Calculated properties

Task: estimate the GW (G₀W₀@PBE) result for AlAsCsH (P3m1).
Answer: theoretical smallest direct gap 2.718 eV

Q: What does mBEEF give for Al2N4SnZn (Pm) (using the Sc2ZnSnN4 cell parameters)?
A: The theoretical smallest direct gap is 0.865 eV.

Q: What does DD-r2SCANH give for C6H10O3 (P3_2)?
A: The theoretical smallest direct gap is 9.005 eV.

Task: estimate the HSE06 result for CdPb3S5Sn (R3m).
Answer: theoretical smallest direct gap 0.782 eV

Q: What does HSE06 give for Ge3SSeTe (C2/c)?
A: The theoretical smallest direct gap is 0.187 eV.

Q: What does HSEsol give for Mg2Cd8S6TeSe3 (Pm) (at 6 GPa)?
A: The theoretical smallest direct gap is 1.784 eV.

Q: What does DD-r2SCANH give for HInO3Te (P-1)?
A: The theoretical smallest direct gap is 3.714 eV and the median optical excitation energy is 8.571 eV.

Task: estimate the evGW@r2SCAN result for AgC6F5 (Cmcm) (sheared by +1.12% between the [001] and [100] axes).
Answer: theoretical smallest direct gap 6.142 eV